compound & space group & functional & result \\
\hline
ZrNiPtZn & I-4m2 & r²SCAN & orbital-resolved DOS at EF for Zr 4d (eV⁻¹ per Zr atom) 0.47; orbital-resolved DOS at EF for Ni 3d (eV⁻¹ per Ni atom) 0.38; orbital-resolved DOS at EF for Pt 5d (eV⁻¹ per Pt atom) 0.14; orbital-resolved DOS at EF for Zn 3d (eV⁻¹ per Zn atom) 0.008 \\
YCoSi2 & Cmcm & r²SCAN & orbital-resolved DOS at EF for Y 4d (eV⁻¹ per Y atom) 0.48; orbital-resolved DOS at EF for Co 3d (eV⁻¹ per Co atom) 0.68; orbital-resolved DOS at EF for Si 3p (eV⁻¹ per Si atom) 0.21 \\
Nb5WMn4 & P4/mmm & r²SCAN & orbital-resolved DOS at EF for Nb 4d (eV⁻¹ per Nb atom) 0.27; orbital-resolved DOS at EF for W 5d (eV⁻¹ per W atom) 1.23; orbital-resolved DOS at EF for Mn 3d (eV⁻¹ per Mn atom) 0.52 \\
C16 copper dialuminide & - & r²SCAN & orbital-resolved DOS at EF for Cu 3d (eV⁻¹ per Cu atom) 0.091; orbital-resolved DOS at EF for Al 3p (eV⁻¹ per Al atom) 0.27 \\